First-principles data

## Co2CuAl4 (space group C2/m)
PET-OMat-S (machine-learned potential) results
shear modulus (VRH average): 41.87 GPa
isotropic Young's modulus in the Voigt–Reuss–Hill (VRH) scheme: 111.2 GPa
Poisson's ratio (Voigt–Reuss–Hill average): 0.328
polycrystalline longitudinal sound velocity: 5.693 km/s
speed of sound (shear waves, polycrystal): 2.880 km/s
Debye temperature from elastic constants: 402.7 K

## Ta3AgAu2Zn6 (space group Cmmm, orthorhombic)
PET-OMat-S (machine-learned potential) results
lowest ω_opt(Γ) (< 0 if imaginary): 38.13 cm^-1

## RbMnC3N3 (space group Fm-3m)
SevenNet-0 (machine-learned potential) results
polycrystalline longitudinal sound velocity: 4.952 km/s
speed of sound (shear waves, polycrystal): 1.621 km/s
Debye temperature from elastic constants: 217.8 K

## Cu3Ag (space group P63/mmc, hexagonal)
MS-PBEl results
formation energy per atom: 0.09 eV per atom

## V4ZnC2As (space group P-6m2, hexagonal)
PBEsol results
bulk elastic modulus: 189 GPa

## SiSb4Te7 (space group P-3m1, trigonal), +1.2% (0001) biaxial strain
r2SCAN+rVV10 results
ΔE vs. the undeformed cell: 2.184 meV atom⁻¹
half-trace of the in-plane stress tensor (compression negative): 0.926 GPa

## C14H8Se2 (space group P21/c)
PBEsol+D3(BJ) results
calculated band gap: 2.32 eV

## Pd7Ge (space group Fm-3m, cubic)
GFN1-xTB (tight binding) results
average volume per atom: 15.3 Å3/atom

## TiNi5As (space group P4/mmm, tetragonal)
optPBE-vdW results
remark: doubtful: it includes the strain energy of another functional's geometry
formation energy per atom: -0.32 eV per atom

## Ti12HfIn3 (space group Imm2, orthorhombic), pressure: 6 GPa
PBEsol results
density of electronic states g(E) within roughly 0.4 eV on either side of the Fermi level: 1.151 states/eV per atom

## Mg2Ni3O8 (space group C2/m)
HSE06 results
a: 9.916 Å
b-axis lattice constant: 5.566 Å
c-axis lattice parameter: 4.730 Å
mass per unit volume: 4.703 g/cm^3
⟨dNN⟩: 1.862 Å
conventional-cell β: 107.5 deg

## MgCd3Se2Te2 (space group Cmm2)
HSE06+BSE results
median optical transition energy E_med: 4.354 eV